DFT results

Within r2SCAN, the (010) surface of CoNiB (Ima2) (7.4 Å film) is found to have a magnetization M of 0.51 Bohr magnetons per atom.